{"formula": "amorphous SiO2 with 4.1×10¹⁴ OH/cm²", "case": "MoOCl4 adsorbed on a full inhibitor layer of ethanol (bound by EtOH + OH* → C2H5O* + H2O; 3.4 per nm²), supercell area 1.45 nm², p_gas = 10 Pa", "xc": "transition-state theory on optB88-vdW//r2SCAN+rVV10", "remark": "not checked against measurements; one patch of a glass that a learned potential made; the slab has a lower form; with estimated vibrations", "log10 of the equilibrium fractional coverage by the intact molecule, ignoring reactions (400 °C)": -7.1}